DFT results

Q: What does r2SCAN give for Ga₂Al₅P₇ (R3m)?
A: The theoretical VBM–CBM gap is 1.74 eV.

Task: estimate the LDA+U result for Y₂Pt₂O₅ (P4₂/m).
Answer: theoretical VBM–CBM gap 1.83 eV

Q: What does r²SCAN0 give for Pb5MgSe3Te3 (P3m1)?
A: The theoretical VBM–CBM gap is 1.58 eV.

Task: estimate the r2SCAN result for YNiAl3 (Pnma) (+0.75% uniaxial strain along [010]).
Answer: theoretical VBM–CBM gap 0.00 eV